Rb3KAu2Sb2 [Pm, #6] by DFT (PBEsol) => calculated max. energy gap near EF 0.988 eV, calculated E_LUMO − E_HOMO 0.988 eV
Ti4Cu3PtAl8 [I4/mmm, #139] by MACE-MPA-0 (machine-learned potential) (remark: doubtful: it relaxed to a cell whose proportions differ from the given one's by over 8%) => bulk modulus 134 GPa
Hf2Ge [I4/mcm, #140], sodium substitutional on hafnium (NaHf), 1 in 16 by r2SCAN meta-GGA => average DOS within approximately ±0.4 eV of the Fermi level 0.549 states/eV per atom
Zr5Si2As [Fmmm, #69], neutral interstitial silicon (Si_i), 32-atom cell, from the pure elements by r2SCAN meta-GGA => formation energy E_f 2.24 eV
Ag3Al [C2/m], (100) surface, 10.0 Å film by DFT-LDA (remark: doubtful: it includes the strain energy of another functional's geometry) => surface energy σ 1.34 J m⁻²
SrMgAl4 [P6/mmm, #191] by DFT (PBEsol) => average DOS within approximately ±0.4 eV of the Fermi level 0.486 states/eV per atom
MnSbS2Cl [Pnma, #62], (010) facet, 3.8 Å film by PBEsol+DMFT (remark: not the ground state) => largest persistent d-electron local moment in the paramagnet 4.845 Bohr magnetons, largest unscreened (instantaneous) d-shell local moment 4.861 Bohr magnetons
MgS2 [R-3m, #166], (11-20) facet, 3.9 Å film by PET-OMAD-S (machine-learned potential) => surface energy σ 0.54 J m⁻²
IrRh2Pt [R-3m, #166], (11-20) facet, 5.4 Å film by HSE12s => average DOS within approximately ±0.2 eV of the Fermi level 1.240 states/eV per atom
Sc5As4Se [I4/m, #87] by DFT-LDA => average DOS within approximately ±0.2 eV of the Fermi level 0.229 states/eV per atom
zirconium germanate (ZrGeO4) [I4_1/a, #88], (101) facet, 13.3 Å film by LAK (remark: doubtful: it includes the strain energy of another functional's geometry) => surface energy σ 1.71 J m⁻²
Ta2Al [I41/amd], W substituting for Ta (next to 6 Al and 6 Ta), 1 in 16 by TM => average DOS within approximately ±0.4 eV of the Fermi level 0.540 states/eV per atom
HfGaAl [P4/nmm, #129], (100) facet, 3.8 Å film by HSE06 hybrid DFT (remark: doubtful: it includes the strain energy of another functional's geometry) => surface energy σ 1.71 J m⁻²
Ba2IrGaN [P4/mmm] by SCAN (remark: doubtful: the cell's symmetry or starting geometry may have kept it from a lower structure) => average DOS within approximately ±0.4 eV of the Fermi level 0.568 states/eV per atom
K3BiAs6Se12 [P-3] by DFT (PBEsol) => calculated max. energy gap near EF 1.409 eV, calculated E_LUMO − E_HOMO 1.409 eV
Ti2C [Fd-3m] by BEEF-vdW => average DOS within approximately ±0.4 eV of the Fermi level 0.553 states/eV per atom